First-principles data

Formula  Symmetry  System  Functional  Remark  Result
polar orthorhombic (Pca21) HfO2 with La on 12.5% of the cation sites and compensating vacancies on 3.12% of the O sites, with the dopants filling adjacent cation planes in turn, normal to the polar phase's b axis  -  stress-free, Hf28La4O62 cell, uniform polarization reversal with the polar and spacer layers swapping roles  DFT-PBEsol  the same calculation in r2SCAN+rVV10 missed its lab check; real films switch at far lower fields  intrinsic coercive field from the maximum slope of the switching path, forward 10.6 MV/cm; homogeneous-switching coercive field from the path's steepest slope, backward 8.0 MV/cm
niobium cluster (n = 4) on a bare alpha-phase Al$_{2}$O$_{3}$(0001) substrate  -  unreacted with the surface  r2SCAN+rVV10  this method missed its lab check; the flat form isn't level  energy of the heaped or upright form relative to the flat-lying form 0.97 eV
nitrogen dangling bond with three Ga neighbours plus an added F atom, near the interface of an Al$_{2}$SiO$_{5}$ on GaN(0001) stack  -  1.2 Å into the GaN from interface 2, the N face, (000-1), of GaN against Al2SiO5  TASK  one site in one model; shallow levels aren't counted; a lower structure may be missing; the passivant doesn't stay bonded at the defect; the defect moves or rebonds away from this site; its depth differs with its charge  stable charge state q at E$_{F}$ = E$_{V}$ (GaN) -1 e; stable defect charge state at E$_{F}$ = E$_{C}$ of GaN -2 e
the aqueous oxidation of the Ga-P bond of Ga(OH)2(H2O)-PH2 (a cluster model of GaP) by H2O2  -  6 further explicit waters, etchant at 1 mol/L, multistep oxidation  ωB97M-V/C-PCM//B3LYP-D4  this method missed its lab check; probably too high, as this functional overestimates saddles with a long O-O bond; the metal has fewer neighbors than in many solids, so may react far more easily than its film; the metal may hold too few waters; ωB97M-V's barriers on metals are below measured ones  Gibbs free energy barrier at 25 °C (largest rise from the reactants or any preceding minimum) 94.9 kJ mol⁻¹; log10(k$_{Eyring}$/s⁻¹) per bond at 25 °C with 1 mol/L etchant -3.8
F-terminated wurtzite ZnO(10-10) with 11.9 F/nm²  -  ligand transfer F* + BI3 → I* + BFI2, which hands I to a top Zn atom (originally bonded to 4 F and 1 O), 1.34 nm² cell  ωB97M-V//r2SCAN+rVV10  r2SCAN+rVV10 missed its lab check on barriers; a higher saddle may lie on the way; the product has a lower form; the surface is metastable, as it has a lower form  overall barrier including desorption (largest rise from any state to a later one) 0.79 eV
Si$_{0.5}$Ge$_{0.5}$(100)-(2×1), with one Cl on each dimer atom  -  etch step (*Ge)SiCl3 + Cl(g) → *Ge• + SiCl4(g) (Cl• breaking the last Si-Ge back bond, from the Si side; once the site has reacted with 2 Cl2), at a site where one Si atom starts bonded to Cl at 2.07, Cl at 2.07, Cl at 2.09, Cl at 2.68, Ge at 2.55 Å, 1.22 nm² cell  r2SCAN+rVV10  not checked against measurements; includes the strain of a crowded layer; one random arrangement of the alloy; other bonds change too  desorption energy (E$_{des}$) of the gas-phase product 0.32 eV
bixbyite In$_{2}$O$_{3}$  Ia-3, cubic  O-site N (N$_\text{O}$), charge +2, spin 1/2, about C1 symmetry, nucleus: In with 5 O at 2.11 to 2.23 Å and 1 N at 2.32 Å, 2.32 Å from the atom with the most spin  PBEsol on HSE06 geometries  the isotropic part lacks core polarization  A$_{iso}$(¹¹⁵In) -94.3 MHz; anisotropic ¹¹⁵In hyperfine interaction constant b (A∥ = a + 2b) 2.65 MHz
ZnSe (F-43m) with a substitutional iodine concentration of 1.4×10²¹ cm⁻³ (6.25% of the selenium sublattice)  -  periodic array of neutral dopants, at the undoped r2SCAN lattice, no spin-orbit coupling  HSE06 on r2SCAN geometries  not checked against measurements; the sampled k-points may miss some valleys  Fermi level position with respect to the conduction band edge (E$_{F}$ − E$_{c}$) 1.438 eV
CH$_{2}$OH* → CHOH* + H* on Hf/N-terminated HfN(100)  -  -  harmonic transition-state theory on rev-vdW-DF2  this method missed its lab check on barriers  base-10 logarithm of the forward reaction rate constant in s⁻¹ at 200 °C -2.5; base-10 logarithm of the forward reaction rate constant in s⁻¹ at 300 °C 0.2; base-10 logarithm of the forward reaction rate constant in s⁻¹ at 400 °C 2.1; log10 of the reverse reaction rate per site in s⁻¹ at unit coverages and 300 °C 8.2
surface-hydroxylated bixbyite-structured Y$_{2}$O$_{3}$(111) bearing 3.1 bridge-bonded OH per nm²  -  surface Y atom (bonded to 6 O, and to Cl of the adsorbate; 1.4 Å below the adsorbate-free surface's top heavy atom) beside the adsorbed product of the step O-H* + TiCl4 → O-TiCl3* + HCl, coverage 0.52 per nm²  HSE06 ΔSCF on r2SCAN+rVV10 geometries  its lab check passed, but had no case like this; its calibration, in a metal, may not carry over; the product may have lower forms; less sure for a transition metal in a compound  Y 3d5/2 core ionization energy (relative to the vacuum level of the surface with no adsorbate, calibrated using one experimental peak) 160.69 eV
shorted metal-ferroelectric-metal structure of Pca2_1 Hf$_{0.5}$Zr$_{0.5}$O$_{2}$(001) with O-terminated IrO$_{2}$(100) as top and bottom electrodes  -  8 cation planes thick, ordered alloy, rutile IrO2 strained to fit the film, abrupt single-domain model, polarization counted from cubic fluorite, with 1 O added for each outermost cation at its top interface, polarized toward the top interface  spin-polarized r2SCAN+rVV10 on geometries relaxed without spin  not checked against measurements; the reference film became distorted at an interface; includes any change in the interface's reconstruction  energy relative to the stoichiometric interface (O$_{2}$ reference at 0 K, uncorrected) -0.20 eV per O added
Li on Nb's site in amorphous Ni60Nb40  -  mean over sites  PBEsol on r2SCAN geometries  the same calculation in r2SCAN missed its lab check; a learned potential made the glass; only 2 sites gave a value; sites were chosen for an easy hop of the host's atom  vacancy-assisted diffusion activation energy measured from the Nb self-diffusion value (difference of migration barriers, less the binding to the vacancy) -0.46 eV
reaction Si$_{3}$H$_{8}$* → SiH$_{3}$SiH$_{2}$* + SiH$_{3}$* on Si-terminated tetragonal WSi$_{2}$(112) precovered with 8.0 Cl per nm²  -  1.24 nm² cell  harmonic transition-state theory on optB88-vdW//rev-vdW-DF2  the same calculation in rev-vdW-DF2 missed its lab check on clean surfaces' barriers; the layer has a lower arrangement that the search missed; the surface itself rearranges; counts from the reactant's rearranged layer; the top may be too high, as its layer is in a higher form than the reactant's; may include a further rebuilding of the surface  log10 γ (reaction probability per gas-phase collision with the surface, no blocking by the layer, 300 °C) -20.5
Al1 As1  F-43m, cubic  Fe_Al at the Al core of the 90° Shockley partial dislocation, Burgers vector 1/6⟨112⟩, line along ⟨110⟩, glide plane (111), core structure: glide set, with the double-period reconstruction, one defect per 16.1 Å of line  HSE06 on r2SCAN geometries  not checked against measurements; includes the potential of a charged line, which depends on the cell  ε(+1/0) − E$_{VBM}$,bulk at the core 1.32 eV; ε(0/-1) − E$_{VBM}$,bulk at the core 1.46 eV
Si-N bond breaking in silicon nitride (modeled by the cluster Si(NHSiH$_{3}$)(OH)$_{2}$-NHSiH$_{3}$) by an aqueous etchant of HF plus H$_{3}$PO$_{4}$  -  3 further explicit waters, etchant at 1 mol/L, its parts already together, associative path  ωB97M-V/SMD//B3LYP-D4  this method missed its lab check; ωB97M-V's Si-N barriers are far below those from measured etch rates  gas-phase electronic contribution to the activation free energy at 25 °C -63.3 kJ mol⁻¹; implicit solvation term in ΔG‡ (25 °C) 26.9 kJ mol⁻¹; ΔZPVE term in ΔG‡ (25 °C) 12.5 kJ mol⁻¹; ΔH‡_thermal (25 °C, excl. ZPE) -4.5 kJ mol⁻¹; −TΔS‡ at 25 °C 67.0 kJ mol⁻¹
Co diffusion along the coincidence interface of Cu(111) with two sheets of graphene  -  matched at 12:13 surface cells, rotated by 16.1°, graphene strained by -1.5% and -1.5%  r2SCAN+rVV10  the same calculation in r2SCAN missed its lab check; an idealized interface  migration energy of the Co–vacancy pair on Cu sites along [-101] 0.83 eV; migration energy of the Co–vacancy pair on Cu sites along [1-21] 0.83 eV; migration energy of the Co interstitial or interstitialcy along [-101] 0.39 eV; migration energy of the Co interstitial or interstitialcy along [1-21] 0.39 eV
α-cristobalite SiO$_{2}$(101) surface with 4.9 single silanol groups per nm²  -  band of the O-H stretch of weakly hydrogen-bonded OH bonded to Si (the higher in wavenumber of 2 such; 2 modes per cell) at the reacting site before the step O-H* + Mo(NtBu)2(NMe2)2 → O-Mo(NtBu)2(NMe2)* + HNMe2, 1.6 nm² cell  DFT-PBEsol  -  mean length of the bonds involved in the stretch 0.979 Å
a free-standing (010) film of 2 cation layers cut from polar orthorhombic (Pca21) ZrO2  -  polar axis c, bare  r2SCAN+rVV10  not checked against measurements; it may have no barrier to the lower form; only metastable  bulk-normalized polar displacement at the slab center (component along the bulk polarization) 98 %; magnitude of the cation off-centring relative to the anions, parallel to the surface, at the centre of the film 0.283 Å; mid-film cation–anion polar displacement (out-of-plane magnitude) 0.000 Å
reaction 2 Ni(dmap)2(g) + 4 SiHCl3(g) → Ni2Si(s) + 4 CH3N(CH3)CH2C(CH3)O(g) + 3 SiCl4(g) + 4 H2(g)  -  dmap: 1-dimethylamino-2-propoxide  CCSD(T) with measured sublimation enthalpies and rev-vdW-DF2's formation energy of the solid  -  ΔH$_{rxn}$(298 K) 1.16 eV
β-Si$_{3}$N$_{4}$  P6$_{3}$/m, hexagonal  Si-site Nb (Nb$_\text{Si}$)  DFT (r2SCAN)  -  Bader charge of the Nb atom in charge state -3 1.94 e
Tb-doped, O-deficient tetragonal HfO$_{2}$ (P42/nmc) with Tb on 6.25% of cation sites and compensating vacancies on 1.56% of O sites  -  stress-free, one quasi-random Hf30Tb2O63 cell  hybrid DFT (HSE06)  not checked against measurements; the tetragonal cell is distorted, and is tetragonal only on average  one third of the trace of the optical dielectric tensor 4.39
Al1 Ti1  P4/mmm, tetragonal  O atoms dispersed at random in the lattice interstices, 5.9 per 100 lattice sites  r2SCAN on PBEsol geometries  -  DOS at E$_{F}$ 0.69 states/(eV atom)
initially bare diamond(100), with symmetric dimers (2×1), after adsorbing 4.0 HCl per nm²  -  1.01 nm² cell  r2SCAN+rVV10  r2SCAN+rVV10's magnetism here may be an artefact  mean net atomic charge (Bader) before modification, surface C that gains 1 added Cl neighbors -0.04 e; mean net atomic charge (Bader) after modification, surface C with 1 added Cl neighbours 0.14 e; starting mean length of the surviving C–C back bonds at surface C to which 1 added Cl will be bonded 1.470 Å; average length of the unbroken C–C back bonds after surface modification, for surface C atoms with 1 added Cl attached 1.561 Å
reaction CuI(g) + Si$_{2}$Cl$_{6}$(g) → Cu(SiCl$_{3}$)(g) + SiCl$_{3}$I(g)  -  -  PW6B95-D3(BJ)//ωB97X-D3(BJ)  not checked against measurements  enthalpy change from reactants to products at 298 K 21.8 kJ mol⁻¹